Formula  Symmetry  Case  Functional  Remark  Result
Ca5Ag4Zn  -  (101) film, about 7 Å thick ({510} on the underlying cubic axes), with Li for the outermost Ag  N12  -  density of states N(E) averaged over approximately E_F ± 0.2 eV 0.832 states/eV per atom
VWGe4  #12  -  DFT (LDA)  -  density of states N(E) averaged over approximately E_F ± 0.2 eV 0.390 states/eV per atom
Zr2CrN3  #71  -  OFR2  -  density of states N(E) averaged over approximately E_F ± 0.2 eV 0.278 states/eV per atom; DOS spin polarization near E_F -13.49 %; largest single-site spin moment (m_max) 2.733 μB
Hf2ZnSi  -  (010) slab, thickness ≈ 9 Å, indices referred to the ordered cell, Hg substituted for the outermost Zn  HSE03  -  density of states N(E) averaged over approximately E_F ± 0.2 eV 0.719 states/eV per atom
CoPd  #166  (0001) facet, film 8.4 angstroms in thickness  DFT-PBEsol  -  density of states N(E) averaged over approximately E_F ± 0.2 eV 1.073 states/eV per atom; DOS spin polarization near E_F -59.27 %; largest single-site spin moment (m_max) 1.883 μB
ordered Mg0.8Zn0.2In  #123  (101) facet, film 6.3 angstroms in thickness  DFT-PBEsol  doubtful  density of states N(E) averaged over approximately E_F ± 0.2 eV 0.362 states/eV per atom
Sc3HfSn2C2  #156  -  DFT-PBEsol  -  density of states N(E) averaged over approximately E_F ± 0.2 eV 0.342 states/eV per atom; shear modulus (VRH average) 77.33 GPa; VRH Young's modulus 188.3 GPa; elastic constant C11 227.3 GPa; elastic constant C12 62.69 GPa; elastic constant C13 52.15 GPa
Co4NiCu  P3m1  (11-20) surface, 7.4 Å film  DFT-PBEsol  -  density of states N(E) averaged over approximately E_F ± 0.2 eV 1.115 states/eV per atom; DOS spin polarization near E_F -74.20 %; largest single-site spin moment (m_max) 1.932 μB
VPd2Cu  P4/mmm  (110) surface, 9.6 Å film  DFT-PBEsol  -  density of states N(E) averaged over approximately E_F ± 0.2 eV 0.835 states/eV per atom
Nb3Ir4Zn  #123  (110) facet, film 8.1 angstroms in thickness  DFT-HSE06  -  density of states N(E) averaged over approximately E_F ± 0.2 eV 0.677 states/eV per atom
Pt2Pd2Ni5  #12  (100) facet, film 20.8 angstroms in thickness  DFT-HSE06  -  density of states N(E) averaged over approximately E_F ± 0.2 eV 0.285 states/eV per atom; largest single-site spin moment (m_max) 1.300 μB
RuIrCu  P4/nmm  (101) surface, 10.4 Å film  SG4  -  density of states N(E) averaged over approximately E_F ± 0.2 eV 1.007 states/eV per atom